Calculated properties

Q: What does DFT (PBE) give for monoclinic Ag2CO3(001) surface (film thickness 5.0 Å)?
A: The conduction band minimum below the vacuum level is 4.31 eV.

Task: estimate the DFT (PBEsol) result for a Vac_Co^{0} center in Ti3Co3Ge2Si in #143 (27-atom supercell).
Answer: density of states N(E) averaged over approximately EF ± 0.4 eV 0.736 states/eV per atom

Task: estimate the DFT (PBEsol) result for the (111) surface of Ni in Fm-3m (10.0 Å film).
Answer: specific surface energy 2.31 J/m²
As measured, Ni (Fm-3m) has a mean surface energy of 2.28 J/m² (solid-vapor surface).

Task: estimate the DFT (PBE) result for Ga2ScAs3 in Cm.
Answer: mass per unit volume 4.430 g/cm³, average nearest-neighbor distance ⟨dNN⟩ 2.518 Å, unit-cell parameter a 15.47 Å, unit-cell parameter b 4.128 Å, lattice parameter c 10.01 Å and conventional unit-cell parameter β 106.4 degrees

Q: What does optB86b-vdW give for an In_Mo center in MoC in #194 (1 of 18 replaced) (remark: doubtful: it includes the strain energy of another functional's geometry)?
A: The ΔE_sub is 4.44 eV.

Task: estimate the DFT (PBEsol) result for YNbO4(001) surface in #13 (film thickness 7.9 Å).
Answer: conduction band minimum below the vacuum level 3.65 eV

Task: estimate the DFT (PBEsol) result for a Sn_Sb center in marcasite-type RuSb2 in #58 (1 of 16 replaced).
Answer: ΔE_sub 0.51 eV

Task: estimate the HSE06@PBE result for a nanosheet of SnS2.
Answer: calculated VBM–CBM gap 2.40 eV

Q: What does DFT (PBEsol) give for Co2ZnSn in #123?
A: The volume is 12.9 A^3/atom.

Q: What does MS2 give for a nanosheet of BP in #194 (1 monolayer)?
A: The ionization potential is 5.21 eV.

Q: What does DFT (PBE) give for a nanosheet of InGaSTe (remark: doubtful: so small a gap may close between the k-points)?
A: The calculated VBM–CBM gap is 0.04 eV.

Task: estimate the optB88-vdW result for WGeSi in #107.
Answer: K0 186 GPa

Task: estimate the DFT (PBEsol) result for AgAl4(100) surface in #12 (film thickness 12.3 Å).
Answer: specific surface energy 1.07 J/m²

Task: estimate the rSCAN result for a neutral Al-on-As antisite (site 2 of 6) in Ga5AlAs6 in P3m1 (36-atom cell).
Answer: calculated widest band gap in the vicinity of the Fermi level 0.270 eV and calculated HOMO-LUMO gap 0.000 eV

Task: estimate the HSE06+D3(BJ) result for a Cd_In center in ordered In0.25Ga0.75Se in #156 (1 of 4 replaced) (remark: doubtful).
Answer: total magnetic moment per cell 0.500 μB and largest atomic spin magnetic moment 0.109 μB

Q: What does DFT (PBEsol) give for a Va_V^{0} center in TiVCu3In3 in #99 (32-atom supercell)?
A: The density of states N(E) averaged over approximately EF ± 0.4 eV is 0.662 states/eV per atom, the spin polarization ratio near the Fermi energy is 2.45 %, the total magnetic moment per cell is 4.765 μB and the largest atomic spin magnetic moment is 1.317 μB.

Task: estimate the HSE06@PBE result for the (100) surface of Ga2AlSb3 in I-4m2 (4.4 Å film).
Answer: ionization potential 5.26 eV

Q: What does DFT (PBE) give for MoRu(11-20) surface in #187 (film thickness 8.2 Å) (remark: doubtful: it includes the strain energy of another functional's geometry)?
A: The specific surface energy is 2.59 J/m².

Task: estimate the DFT (PBE) result for a Se_As center (next to 6 Ba and 3 Na) in NaLiBa2As2 in #189 (1 of 12 replaced) (remark: doubtful: the moment doesn't fit the electron count, so bands are partly filled on this k-mesh).
Answer: total magnetic moment per cell 0.555 μB and largest atomic spin magnetic moment 0.007 μB

Task: estimate the r2SCAN+D3(BJ) result for P substituting for Te (site 3 of 3) in Ga4Te3Se in P-3m1 (1 in 18).
Answer: unit-cell parameter a 3.989 Å, lattice parameter c 32.93 Å, ⟨dNN⟩ (dopant site, 3-fold coordination) 2.319 Å and volume change per atom -2.030 %

Q: What does DFT (PBEsol) give for ordered AlP0.5As0.5(110) surface in #31 (film thickness 6.8 Å)?
A: The specific surface energy is 0.77 J/m².

Task: estimate the DFT (PBEsol) result for the (0001) surface of Li3Bi in P63/mmc (16.9 Å film).
Answer: average nearest-neighbor distance ⟨dNN⟩ 2.732 Å, film thickness (nucleus to nucleus) 15.15 Å and shortest nearest-neighbor distance 2.644 Å

Task: estimate the revPBE result for WC-type NbN(11-20) surface (film thickness 10.3 Å).
Answer: E_vac − EF 3.91 eV
In the lab, NbN (phase not stated) shows a work function of 3.92 eV.

Task: estimate the r2SCAN meta-GGA result for CuAg3O2 in #166.
Answer: ΔEf -0.26 eV atom⁻¹

Task: estimate the MACE-MPA-0 (machine-learned potential) result for a Li_Ag center in CoAgAl in #156 (1 of 9 replaced).
Answer: ΔE_sub -0.77 eV

Q: What does PBE+U give for Zn2Ni2TiSiO8 in #44?
A: The net magnetic moment μ is 0.29 μB per atom.

Q: What does rev-vdW-DF2 give for ScZr2C3 in I4/mmm?
A: The density of states N(E) averaged over approximately EF ± 0.2 eV is 0.322 states/eV per atom.

Task: estimate the DFT (PBE) result for W substituting for Nb in TaNbO5 in Pm (1 in 4).
Answer: unit-cell parameter a 3.856 Å, unit-cell parameter b 3.879 Å, lattice parameter c 6.848 Å, ⟨dNN⟩ (dopant site, 6-fold coordination) 1.960 Å and volume change per atom -0.445 %

Task: estimate the SCAN result for a nanosheet of ordered SnSe1.25S0.75 in #8 (2-layer slab) (remark: doubtful).
Answer: ionization potential 6.42 eV

Task: estimate the SevenNet-l3i5 (machine-learned potential) result for ordered CoSi0.25Ge0.75 in #8.
Answer: K0 156 GPa

Q: What does DFT (PBEsol) give for Mn2PdNi(110) surface in #123 (film thickness 8.1 Å)?
A: The E_vac − EF is 4.63 eV.

Q: What does DFT (PBEsol) give for the (001) surface of rock-salt RbF in Fm-3m (8.4 Å film)?
A: The specific surface energy is 0.16 J/m².